DFT results

Within DFT (PBEsol), Cs2ScCl5 (P4/mmm) is found to have a formation energy per atom of -2.2 eV/atom. Within hybrid DFT (HSE06), hexagonal Sn2GePb (P-6m2, No. 187) (+1.6% (10-10) biaxial strain) is found to have a DOS within ~0.2 eV of EF of 0.101 states/eV per atom. Within DFT (PBEsol), monoclinic ordered BaSrSi0.5Ge0.5S4 (Pm, No. 6) is found to have a volume of 25 Å^3/atom. tetragonal Au2AgIn (I4/mmm, No. 139) was studied in hybrid DFT (HSE06), where its Debye temperature from elastic constants equals 144.7 K.